Computed values

We ran r2SCAN+rVV10 on AgGaSnSe4 (I-4, No. 82) (T/K = 600) and found that its median mean free path of heat-carrying phonons is 29 nm, its median group velocity v_g of the heat carriers is 1.6 km/s and its median relaxation time τ of the heat carriers is 16 ps.
When MgMn2Te4 (Fd-3m, No. 227) (T/K = 300) is calculated with r2SCAN+rVV10, the median mean free path of heat-carrying phonons is 46 nm, the median group velocity v_g of the heat carriers is 1.6 km/s and the median relaxation time τ of the heat carriers is 24 ps.
When Ba2MgSeO6 (Fm-3m, No. 225) (T/K = 600) is calculated with r²SCAN, the median mean free path of heat-carrying phonons is 26 nm, the median group velocity v_g of the heat carriers is 3.5 km/s and the median relaxation time τ of the heat carriers is 6.2 ps.
When BiFe2InO6 (R3) (at 600 K) is calculated with r2SCAN+U, the median mean free path of heat-carrying phonons is 28 nm, the median group velocity v_g of the heat carriers is 2.8 km/s and the median relaxation time τ of the heat carriers is 8.8 ps.
When Nb2Se (C2/m, No. 12) (T/K = 300) is calculated with r²SCAN, the median mean free path of heat-carrying phonons is 28 nm, the median group velocity v_g of the heat carriers is 2.5 km/s and the median relaxation time τ of the heat carriers is 11 ps.
We ran r2SCAN+rVV10 on BaSiS3 (C2/c, No. 15) (T/K = 600) and found that its median mean free path of heat-carrying phonons is 22 nm, its median group velocity v_g of the heat carriers is 2.0 km/s and its median relaxation time τ of the heat carriers is 9.5 ps.
When GdY3O6 (C2) (at 600 K) is calculated with r²SCAN, the median mean free path of heat-carrying phonons is 61 nm, the median group velocity v_g of the heat carriers is 3.1 km/s and the median relaxation time τ of the heat carriers is 15 ps.
We ran r2SCAN+U on trirutile nickel antimonate (T/K = 300) and found that its median mean free path of heat-carrying phonons is 98 nm, its median group velocity v_g of the heat carriers is 3.8 km/s and its median relaxation time τ of the heat carriers is 23 ps.
When Gd4Zr3O12 (P-1, No. 2) (T/K = 300) is calculated with r²SCAN, the median mean free path of heat-carrying phonons is 66 nm, the median group velocity v_g of the heat carriers is 3.1 km/s and the median relaxation time τ of the heat carriers is 17 ps.
We ran r²SCAN on BaSrSi (Pnma, No. 62) (T/K = 300) and found that its median mean free path of heat-carrying phonons is 18 nm, its median group velocity v_g of the heat carriers is 1.6 km/s and its median relaxation time τ of the heat carriers is 9.7 ps.
We ran r2SCAN+rVV10 on Ca5Al2Sb6 (Pbam, No. 55) (T/K = 600) and found that its median mean free path of heat-carrying phonons is 11 nm, its median group velocity v_g of the heat carriers is 2.2 km/s and its median relaxation time τ of the heat carriers is 5.2 ps.
When PdSnSe3 (C2/m, No. 12) (T/K = 600) is calculated with r2SCAN+rVV10, the median mean free path of heat-carrying phonons is 13 nm, the median group velocity v_g of the heat carriers is 1.9 km/s and the median relaxation time τ of the heat carriers is 6.1 ps.